Simulation summary

When the francium osmium fluoride FrOsF6 (space group R-3m) (+1% isotropic strain within the (10-10) plane) is calculated with GGA-PBEsol (remark: without LO-TO splitting), the ω_max(Γ) is 662 cm-1.